DFT results

Formula	Symmetry	Case	Theory	Remark	Surface formation energy [J m⁻²]	experiment
SiO₂	P2₁, #4	(100) slab, 4.4 Å film	MACE-MPA-0 (machine-learned potential)	-	0.57	SiO2 (phase not stated): mean surface energy = 0.2577 J/m² (powder, filler surface in air, sum of dispersion and polar components, gravimetric wetting measurement)
trirutile Ta₂FeO₆	-	(100) slab, 9.6 Å film	AM05	doubtful: it includes the strain energy of another functional's geometry	1.08	-
MnSiSb₂	P3m1, #156	(112̄0) slab, 4.0 Å film	DFT-PBEsol	-	0.58	-
wurtzite HgSe	-	(112̄0) slab, 6.6 Å film	Stillinger-Weber (force field)	-	0.53	-
zinc-blende GaN	F-43m	(110) surface, 6.4 Å film	DFT (LDA)	-	2.12	-
MnNaP	P4/nmm, #129	(100) slab, 3.8 Å film	DFT (LDA)	doubtful: it includes the strain energy of another functional's geometry	1.31	-
BiSeCl	Pnma, #62	(010) slab, 6.2 Å film	DFT-PBE	-	0.34	-
ordered HgSe₀.₄Te₀.₆	C2, #5	(100) slab, 20.5 Å film	PET-OMat-S+D3(BJ) (machine-learned potential)	-	0.37	-
PbSn4Se5	I4/mmm	(100) surface, 8.5 Å film	DFT-PBEsol	-	0.33	-
CaNiGeH	P4/nmm	(100) surface, 7.9 Å film	MS2	doubtful: it includes the strain energy of another functional's geometry	1.05	-
ordered In₀.₆Ga₀.₄As	Cm, #8	(112̄0) slab, 4.2 Å film	DFT-PBEsol	-	0.46	-
C40 CrSi₂	P6₂22, #180	(0001) slab, 8.4 Å film	optB86b-vdW	-	2.22	-
L10 PtCo	P4/mmm, #123	(110) slab, 11.3 Å film	EAM (force field)	-	2.55	-
FePd	R3̄m, #166	(112̄0) slab, 8.1 Å film	SevenNet-0 (machine-learned potential)	-	1.94	-
wurtzite CdO	-	(101̄0) slab, 9.3 Å film	DFT (LDA)	-	0.95	CdO (Fm-3m): mean surface energy = 0.5 J/m² (rough surface enthalpy from heat of dissolution of powder, heat of solution calorimetry)
cotunnite-type BaH₂	-	(010) slab, 8.2 Å film	PET-MAD-S 1.6 (machine-learned potential)	-	0.52	-
CoSc₃C₄	Immm, #71	(100) slab, 5.1 Å film	SevenNet-0 (machine-learned potential)	-	1.79	-
Al₂GaPAs₂	P3m1, #156	(112̄0) slab, 4.0 Å film	DFT (LDA)	doubtful: it includes the strain energy of another functional's geometry	0.79	-
GaSe	P6₃/mmc, #194	(101̄0) slab, 6.5 Å film	PET-MAD-S 1.6 (machine-learned potential)	-	0.25	-
rutile IrO₂	-	(100) slab, 4.5 Å film	DFT-PBE	doubtful: it includes the strain energy of another functional's geometry	1.76	-
Ru₂VTa	P4/mmm, #123	(110) slab, 6.2 Å film	PET-OMat-S (machine-learned potential)	-	2.62	-
2H-InCuO₂	-	(112̄0) slab, 6.7 Å film	LDA+U	doubtful: it includes the strain energy of another functional's geometry	1.21	-
MnCa₃O₄	C2/m, #12	(010) slab, 5.0 Å film	DFT-PBEsol	-	1.39	-
orthorhombic SnTi₃	-	(001) slab, 9.5 Å film	LDA (VWN)	doubtful: it includes the strain energy of another functional's geometry	1.85	-
InGaN2	P3m1	(11-20) surface, 6.7 Å film	DFT (LDA)	doubtful: it includes the strain energy of another functional's geometry	1.54	-
MoW₂	C2/m, #12	(100) slab, 19.1 Å film	DFT (LDA)	doubtful: it includes the strain energy of another functional's geometry	4.02	-
CrSr₃N₃	P6₃/m, #176	(0001) slab, 10.5 Å film	SevenNet-0 (machine-learned potential)	-	0.33	-
RuTi	Pm-3m	(110) surface, 12.8 Å film	DFT (LDA)	-	3.00	-
CoRu	P2/m, #10	(001) slab, 12.7 Å film	PW91	doubtful: it includes the strain energy of another functional's geometry	2.44	-
ordered Mg₀.₅Zn₀.₅O	Cmmm, #65	(100) slab, 3.9 Å film	DFT (r2SCAN)	-	3.22	-
VGe₂Sb	R3m, #160	(112̄0) slab, 3.6 Å film	DFT-PBE	doubtful: it includes the strain energy of another functional's geometry	0.61	-
CuPt-ordered GaAlAs2	R3m	(11-20) surface, 16.1 Å film	DFT-PBEsol	-	0.77	-